DFT results

Q: What does r²SCAN+rVV10 give for AuFeTe₂ (I4̄2d)?
A: The rigidity modulus is 12 GPa and the E-modulus is 34 GPa.